SG4 predicts that rhombohedral In2Ga3PAs4 in R3m, No. 160 has an enthalpy of formation of -0.21 eV per atom. HISS gives tetragonal HfGa2Al3 in P-4m2, No. 115 a theoretical energy gap of 0.00 eV. MACE-MPA-0+D3(BJ) (machine-learned potential) predicts that rhombohedral C5N4 in R3c, No. 161 (P = 1 GPa) (remark: without LO-TO splitting) has a top zone-centre optical mode of 2304 1/cm. DFT-PBEsol gives alpha-MgH2 in P42/mnm, No. 136 an elastic stiffness c33 of 133.6 GPa, an elastic stiffness c44 of 36.69 GPa, an isotropic Poisson ratio (VRH) of 0.239, a longitudinal wave velocity of the polycrystalline aggregate of 8.122 km/s, a speed of sound (shear waves, polycrystal) of 4.754 km/s and a θD from the mean sound velocity of 728.4 K. DFT (LDA) gives Sb2SeSTe in Cc (remark: doubtful: it relaxed to a cell whose proportions differ from the given one's by over 8%) a bulk modulus B of 23 GPa. PBE0 predicts that triclinic SiGeS2Se2 in P1, No. 1 has an ω_max(Γ) of the simulation cell of 538.3 1/cm and a mixing enthalpy with respect to Cc GeSSe and Cc SiSSe of -4.010 meV/atom. PET-OMAD-S (machine-learned potential) gives CsKLi2ZrS4 in P2 (remark: doubtful: the cell is unstable against strain in DFT) a bulk modulus B of 16 GPa. B3PW91 gives tetragonal In2GaPSb2 in P-4m2, No. 115 a theoretical energy gap of 0.65 eV. DFT-HSE06 gives rhombohedral ZnAlPSe in R3m, No. 160 an average volume per atom of 21.7 Å^3/atom. rMS-RPBEl gives wurtzite GaN ([11-20] axis strained uniaxially by +2.4%) an elastic strain energy of 5.069 meV/atom and an axial stress under uniaxial loading (tensile positive) of 6.851 GPa. DFT-PBEsol gives trigonal CaAg2S2 in P-3m1, No. 164 (remark: doubtful) an average high-frequency dielectric constant of 7.982 and a long-wavelength refractive index n∞ averaged over polarisation directions of 2.825. MACE-MPA-0+D3(BJ) (machine-learned potential) gives Rb2TaNbO6 in Amm2 an isotropic shear modulus μ (Hill approximation) of 54.01 GPa, an E_VRH of 138.6 GPa, an isotropic Poisson ratio (VRH) of 0.283, a longitudinal wave velocity of the polycrystalline aggregate of 5.221 km/s, a speed of sound (shear waves, polycrystal) of 2.870 km/s and a θD from the mean sound velocity of 398.1 K. DFT (LDA) gives Sc2B2O4SeS in Cm a theoretical direct band gap of 1.838 eV. r2SCAN+rVV10 predicts that monoclinic Sn6As5P in Cm, No. 8 has an average volume per atom of 27.5 Å^3/atom. DFT-r2SCAN gives tetragonal Ti2CoAl3 in P4/mmm, No. 123 (remark: without LO-TO splitting) a top zone-centre optical mode of 373 1/cm. DFT-HSE06 gives hexagonal Mg3Rh2CuIn3 in P-62m, No. 189 an enthalpy of formation of -0.39 eV per atom. PBEsol+DMFT predicts that pseudobrookite Ga2TiO5 has a theoretical energy gap of 4.27 eV. DFT-HSE06 gives Ba2SrLaO4 in C2/m an electronic density of states near the Fermi level (within about 0.4 eV) of 0.208 states/eV per atom, an ω_max(Γ) of the simulation cell of 374.8 1/cm and a mixing enthalpy with respect to C2/m Ba3LaO4 and C2/m Sr3LaO4 of -9.967 meV/atom. DFT (LDA) gives rhombohedral CaAl2Bi2 in R-3m, No. 166 an enthalpy of formation of -0.28 eV per atom. SCAN gives rutile SnO2 in P42/mnm, No. 136 (ε_biax = +3.6% in the (110) plane) a theoretical energy gap of 0.95 eV. Experimentally, unstrained SnO2 (rutile, P42/mnm) has a band gap of 3.5 eV. SevenNet-0 (machine-learned potential) gives tetragonal Zr2NiAu in P4mm, No. 99 an average volume per atom of 18.5 Å^3/atom. DFT-PBEsol gives tetragonal Ta2InAl in I-4m2, No. 119 a (ρλ)_avg over directions of 12.75 10⁻¹⁶ Ω m², a basal-plane ρλ of 18.70 10⁻¹⁶ Ω m², a bulk resistivity × MFP, c direction of 7.787 10⁻¹⁶ Ω m² and an isotropic Poisson ratio (VRH) of 0.349. RPA@r2SCAN predicts that tetragonal HfTiAu2 in P4mm, No. 99 has an enthalpy of formation of -0.48 eV per atom. DFT-PBEsol predicts that rhombohedral Sr3VPO8 in R3m, No. 160 (P = 10 GPa) (remark: without LO-TO splitting) has a top zone-centre optical mode of 1043 1/cm. LDA (VWN) predicts that orthorhombic VNb2 in Cmmm, No. 65 has an electronic density of states near the Fermi level (within about 0.2 eV) of 1.676 states/eV per atom. optB86b-vdW predicts that tetragonal PdO ([001] axis strained uniaxially by +1%) has a theoretical energy gap of 0.00 eV. Experiment gives unstrained PdO (P42/mmc) an optical gap of 0.6 eV (298 K, diffuse reflectance). DFT-PBEsol predicts that hexagonal WSi2 (ε = +1% along [1-100], all other strain components zero) has an elastic strain energy of 1.822 meV/atom and an axial stress under uniaxial loading (tensile positive) of 4.312 GPa. r2SCAN+D3(BJ) gives BiAsTe in C2/m (at 1 GPa) (remark: without LO-TO splitting) a top zone-centre optical mode of 228 1/cm. r2SCAN+D3(BJ) predicts that tetradymite (Te2Bi2S) in R-3m (remark: without LO-TO splitting) has a top zone-centre optical mode of 204 1/cm. AM05 gives HfTaTi3Ir in R3m an electronic density of states near the Fermi level (within about 0.4 eV) of 0.991 states/eV per atom. DFT-HSE06 gives hexagonal MoCu2 in P6/mmm, No. 191 an enthalpy of formation of 0.40 eV per atom. WC gives Ca2Ag3 in P-3m1 an enthalpy of formation of -0.13 eV per atom.